Calculated properties

formula	symmetry	system	method	remark	result
Bi2Sb2STe5	Cm	neutral antimony-on-tellurium antisite (site 5 of 5), 30-atom supercell	rev-vdW-DF2	doubtful	net spin magnetic moment per cell 0.057 Bohr magnetons; largest local spin magnetic moment μ_spin 0.004 Bohr magnetons
bismuth orthosilicate (Bi4Si3O12)	I-43d	substitutional cadmium on the silicon site, site fraction 1/6	mTASK	-	net spin magnetic moment per cell 2.002 Bohr magnetons; largest local spin magnetic moment μ_spin 0.154 Bohr magnetons
cesium tetrabromothallate (CsTlBr4)	P212121	substitutional selenium on the bromine site (site 1 of 4), doped with 3.12% selenium	r2SCAN	-	net spin magnetic moment per cell 1 Bohr magnetons; largest local spin magnetic moment μ_spin 0.586 Bohr magnetons
elemental silicon (Si)	C2/m	neutral lattice vacancy (site 2 of 3), 54-atom supercell	DD-r²SCANH	doubtful	net spin magnetic moment per cell 2 Bohr magnetons
ZnCr2SnO6	R3	substitutional fluorine on the oxygen site (site 2 of 2), site fraction 1/24	r2SCAN	-	net spin magnetic moment per cell 24.93 Bohr magnetons; largest local spin magnetic moment μ_spin 2.895 Bohr magnetons
orthorhombic molybdic oxide	-	substitutional vanadium on the molybdenum site, doped with 12.5% vanadium	LDA	doubtful: the moment doesn't fit the electron count, so bands are partly filled on this k-mesh	net spin magnetic moment per cell 0.742 Bohr magnetons; largest local spin magnetic moment μ_spin 0.216 Bohr magnetons
FrLiWO4	I-4	neutral oxygen self-interstitial, 28-atom supercell	PBEsol	doubtful: the cell isn't fully relaxed	net spin magnetic moment per cell 1.999 Bohr magnetons; largest local spin magnetic moment μ_spin 1.384 Bohr magnetons
Ga3AlN2P2	Amm2	substitutional mercury on the aluminum site, site fraction 1/4	r²SCANh	doubtful: the k-mesh, or the interpolation on it, may be too coarse	net spin magnetic moment per cell 0.250 Bohr magnetons; largest local spin magnetic moment μ_spin 0.041 Bohr magnetons
In4Ga3PAs6	P1	neutral vacant indium site (site 1 of 4), 28-atom supercell	r²SCAN+rVV10	doubtful: the moment doesn't fit the electron count, so bands are partly filled on this k-mesh	net spin magnetic moment per cell 1.206 Bohr magnetons; largest local spin magnetic moment μ_spin 0.249 Bohr magnetons
rubidium difluoroiodate (RbIO2F2)	Pca21	neutral vacant fluorine site (3-fold site), 24-atom supercell	r2SCAN	-	net spin magnetic moment per cell 1 Bohr magnetons; largest local spin magnetic moment μ_spin 0.161 Bohr magnetons
Li4Ti5O12	C2/c	substitutional gallium on the titanium site (site 1 of 3), site fraction 1/10	PBEsol	-	net spin magnetic moment per cell 1 Bohr magnetons; largest local spin magnetic moment μ_spin 0.520 Bohr magnetons
NbCl2BrI	Immm	neutral vacant bromine site, 30-atom supercell	rVV10	-	net spin magnetic moment per cell 1 Bohr magnetons; largest local spin magnetic moment μ_spin 0.616 Bohr magnetons
alpha-beryllia	-	substitutional germanium on the oxygen site, site fraction 1/24	r²SCAN-L	-	net spin magnetic moment per cell 2 Bohr magnetons; largest local spin magnetic moment μ_spin 0.725 Bohr magnetons
Sr4Fe3IrSi4	P-4m2	neutral Si vacancy (next to 4 Fe), 24-atom cell	PBEsol	doubtful	net spin magnetic moment per cell 4.421 Bohr magnetons
Mg2InAl3O8	C2/m	neutral vacant aluminum site (6-fold site), 28-atom supercell	MS0	-	net spin magnetic moment per cell 3.001 Bohr magnetons; largest local spin magnetic moment μ_spin 0.586 Bohr magnetons
ZrSHBr	-	neutral vacant bromine site in a sheet, 48-atom supercell	r2SCAN	-	net spin magnetic moment per cell 1 Bohr magnetons; largest local spin magnetic moment μ_spin 0.082 Bohr magnetons
Ga8RhSe7	C2/m	close pair	HSE06+D3(BJ)	doubtful	net spin magnetic moment per cell 0.000 Bohr magnetons; largest local spin magnetic moment μ_spin 0.000 Bohr magnetons
SrRu2O6	P-31m	substitutional chlorine on the oxygen site, site fraction 1/18	HSE06	-	net spin magnetic moment per cell 5 Bohr magnetons; largest local spin magnetic moment μ_spin 1.734 Bohr magnetons
ordered Hf0.6Ti0.4S2	-	substitutional chlorine on the sulfur site (site 3 of 5) in a sheet, site fraction 1/20	PBEsol	doubtful	net spin magnetic moment per cell 0.325 Bohr magnetons; largest local spin magnetic moment μ_spin 0.075 Bohr magnetons
zinc blende cadmium(II) telluride	F-43m	substitutional tin on the tellurium site, site fraction 1/16	PBEsol	doubtful	net spin magnetic moment per cell 0.236 Bohr magnetons; largest local spin magnetic moment μ_spin 0.029 Bohr magnetons
La2H2Cl3I	P3m1	neutral fluorine interstitial, 32-atom supercell	optPBE-vdW	doubtful: the moment doesn't fit the electron count, so bands are partly filled on this k-mesh	net spin magnetic moment per cell 0.776 Bohr magnetons; largest local spin magnetic moment μ_spin 0.156 Bohr magnetons
alpha-V2O5	Pmmn	H substituting for O (1-fold site), 5% H	r²SCAN+D3(BJ)-ATM	-	net spin magnetic moment per cell 1 Bohr magnetons; largest local spin magnetic moment μ_spin 0.316 Bohr magnetons
Ge5Si5C2	P3m1	neutral Si vacancy (next to 3 C and 1 Ge), 36-atom cell	MS-B86bl	doubtful: the moment doesn't fit the electron count, so bands are partly filled on this k-mesh	net spin magnetic moment per cell 1.25 Bohr magnetons; largest local spin magnetic moment μ_spin 0.173 Bohr magnetons
Ba3Mn2WO9	P-3m1	substitutional magnesium on the manganese site, site fraction 1/4	PBEsol	-	net spin magnetic moment per cell 11 Bohr magnetons; largest local spin magnetic moment μ_spin 3.465 Bohr magnetons